When Ca2CdHgGe2 [P-4m2] is calculated with LAK (remark: doubtful: it includes the strain energy of another functional's geometry), the ΔE$_{mix}$ vs. P4/nmm CaHgGe and P4/nmm CaCdGe is -2.629 meV/atom.